Computed values

Compound & Theory & Remark & Result & observed \\
\hline
Ag(110)/SrZrN2(10-14) & r2SCAN+rVV10 & - & minimum interfacial distance 2.33 angstrom; interfacial dipole shift 1.84 eV & - \\
CaF2(111) with a RbTmS2(0001) overlayer & r2SCAN+rVV10 with HSE06 band edges & 4f levels left out & valence band offset ΔEv (positive if lower in CaF2) 7.83 eV; conduction band offset ΔEc (positive if lower in CaF2) 1.52 eV & - \\
Y3Ge5/Ga2AsP(001) & r2SCAN meta-GGA & - & energy per unit interface area -0.243 J m⁻² & - \\
Ho/BP(110) & r2SCAN with HSE06 band edges & this method failed a lab check: a barrier's change between two contacts on one III–V crystal; this method failed a lab check: a barrier's change between two nitrides or other such compounds on Si or Ge; 4f levels left out & n-type Schottky barrier 1.28 eV; p-type Schottky barrier 0.664 eV & - \\
Ag(111) contact to SnSb2Te4(0001) & r2SCAN+rVV10 with HSE06 band edges & this method failed a lab check: a barrier's change between two metals on one substrate & n-type Schottky barrier -0.316 eV; p-type Schottky barrier 0.534 eV & - \\
Ti(10-10)/NaBr(100) & r2SCAN+rVV10 & this method failed a lab check: work of separation & work of separation 0.556 J m⁻² & - \\
interface of GaP with ZnS on a (110) GaP substrate & HSE06 with spin–orbit coupling & this method failed a lab check: barrier for electrons & conduction band offset ΔEc (positive if lower in GaP) -0.0287 eV & - \\
Ag(001)/V2O5(001) & r2SCAN+rVV10 & - & interface distance d_int 1.72 angstrom & - \\
K2PtS2(011)/BaMoO4(001) & r2SCAN+rVV10 & - & work of separation 0.607 J m⁻²; minimum interfacial distance 2.57 angstrom; interfacial dipole shift -0.893 eV & - \\
WSe2(0001) with a cubic GeTe(111) overlayer & r2SCAN+rVV10 with HSE06 band edges & - & valence band offset ΔEv (positive if lower in WSe2) 0.780 eV; conduction band offset ΔEc (positive if lower in WSe2) -0.354 eV & - \\
Au(111)/brookite-structured TiO2(110) & r2SCAN+rVV10 & this method failed a lab check: a work of adhesion's change between two substrates & work of separation 0.570 J m⁻²; work of adhesion (capped at twice the metal surface energy) 0.569 J m⁻²; contact angle (CA) 122 degrees & Au on TiO2: work of adhesion 0.71 J/m² ((110) face, solid metal particles, ultrahigh vacuum, HRSEM particle shape) \\
Ag(110)/RbSmS2(10-14) & r2SCAN+rVV10 & this method failed a lab check: work of separation & work of separation 0.986 J m⁻² & - \\
Rb2S5(001)/ZnSe(110) & r2SCAN+rVV10 & - & work of separation 0.261 J m⁻²; minimum interfacial distance 2.40 angstrom; interfacial dipole shift -0.897 eV & - \\
CaO(100) with a GaAs(110) overlayer & r2SCAN+rVV10 with HSE06 band edges & - & valence band offset ΔEv (positive if lower in CaO) 1.82 eV; conduction band offset ΔEc (positive if lower in CaO) -2.19 eV & - \\
Au(100)/PtGeSe(010) & r2SCAN+rVV10 & this method failed a lab check: work of separation & work of separation 1.36 J m⁻² & - \\
WSeTe on MoSeS & HSE06 with r2SCAN's spin-orbit shift & - & calculated band gap Eg of MoSeS 1.94 eV; calculated band gap Eg of WSeTe 1.49 eV & - \\
Sr3P4(010) with a ThS2(001) overlayer & r2SCAN+rVV10 with HSE06 band edges & - & valence band offset ΔEv (positive if lower in Sr3P4) -0.783 eV; conduction band offset ΔEc (positive if lower in Sr3P4) -0.636 eV & - \\
Re(0001) contact to LiOH(001) & r2SCAN+rVV10 with HSE06 band edges & this method failed a lab check: a barrier's change between two metals on one substrate & n-type Schottky barrier 2.05 eV; p-type Schottky barrier 4.14 eV & - \\
R3m KNO3(11-20) on P63/mmc MoTe2(0001) & r2SCAN+rVV10 with HSE06 band edges & - & valence band offset ΔEv (positive if lower in MoTe2) -2.72 eV; conduction band offset ΔEc (positive if lower in MoTe2) 1.12 eV & - \\
cubic CdS(110) with a SrH2(001) overlayer & r2SCAN+rVV10 with HSE06 band edges & - & valence band offset ΔEv (positive if lower in CdS) -0.0772 eV; conduction band offset ΔEc (positive if lower in CdS) 2.02 eV & - \\
ZnSe(110)/BaSnO3(110) & r2SCAN+rVV10 & - & work of separation 1.18 J m⁻²; minimum interfacial distance 1.99 angstrom; interfacial dipole shift 1.32 eV & - \\
Sn(110)/V(100), lattice match 4 & r2SCAN+rVV10 & - & work of separation 2.85 J m⁻²; minimum interfacial distance 2.68 angstrom; Φ(Sn) − Φ(V) 0.688 eV & - \\
Ba2Nb5O9(001)/InSb(100) & r2SCAN+rVV10 & - & minimum interfacial distance 3.53 angstrom; interfacial dipole shift -1.81 eV & - \\
K(100)/NiSi3P4(100), lattice match 2 & r2SCAN+rVV10 & - & minimum interfacial distance 2.94 angstrom; interfacial dipole shift -3.05 eV & - \\
double-layer (IO)2SO4 & r2SCAN+rVV10 & - & work of separation 0.265 J m⁻²; ks 21.1 GPa/nm; gap between the layers' outermost nuclei 2.21 angstrom & - \\
Cr3Pt/SiO2 & r2SCAN with HSE06 band edges & a learned potential made the glass; doubtful & p-type Schottky barrier 4.93 eV & - \\
TiN(100)/RbSmS2(0001) & r2SCAN+rVV10 & this method failed a lab check: work of separation & work of separation 0.215 J m⁻² & - \\
Ge(110) with a Pr2O2Te(103) overlayer, lattice match 3 & r2SCAN+rVV10 with HSE06 band edges & 4f levels left out & valence band offset ΔEv (positive if lower in Ge) -0.779 eV; conduction band offset ΔEc (positive if lower in Ge) 0.797 eV & - \\
P63/mmc RhTe(10-10) on Fddd TiSi2(111) & r2SCAN+rVV10 & - & work of separation 2.11 J m⁻²; minimum interfacial distance 2.28 angstrom; Φ(RhTe) − Φ(TiSi2) 0.231 eV & - \\
Al5C3N(0001)/ZnO(0001)B, lattice match 2 & r2SCAN+rVV10 & - & work of separation 2.48 J m⁻²; minimum interfacial distance 1.82 angstrom; interfacial dipole shift -1.72 eV & - \\
Si3Ge(112) [diamond structure (110)]/LaGaO3(001) & r2SCAN+rVV10 & - & work of separation 1.91 J m⁻²; minimum interfacial distance 1.75 angstrom; interfacial dipole shift 2.16 eV & - \\
WS2/Sb2Te3 heterobilayer & HSE06 with r2SCAN's spin-orbit shift & - & calculated band gap Eg of Sb2Te3 0.718 eV; calculated band gap Eg of WS2 2.04 eV & - \\